compound, case, theory, remark, decadic logarithm of the forward rate coefficient in s⁻¹ at 200 °C, decadic logarithm of the forward rate coefficient in s⁻¹ at 300 °C, decadic logarithm of the forward rate coefficient in s⁻¹ at 400 °C
reaction Ru(Me-amd)2(CO)2* → Ru(Me-amd)2(CO)* + CO* on Ru(0001) precovered with 4.4 C2H5 per nm², "1.59 nm² cell, Me-amd: N,N'-dimethylacetamidinate", harmonic transition-state theory on optB88-vdW//rev-vdW-DF2, "the same calculation in rev-vdW-DF2 missed its lab check on clean surfaces' barriers; the layer rearranges into a higher form than its reference, and a lower one may exist; the barrier may be too high, as the path starts above the reactants' lowest state; the search may have missed a lower arrangement of the layer; may be too fast, as any rise to the separated fragments isn't counted", 7.3, 8.3, 9.0
the reaction N2O* → NO* + N* on Mo(110) precovered with 4.5 N(CH3)2 per nm², 1.12 nm² cell, harmonic transition-state theory on r²SCAN+rVV10//rev-vdW-DF2, "the same calculation in rev-vdW-DF2 missed its lab check on clean surfaces' barriers; an adsorbed state may be short-lived; it may split as it lands; the layer rearranges into a higher form than its reference, and a lower one may exist; no saddle, as the path falls straight to the products", 9.8, 10.5, 11.1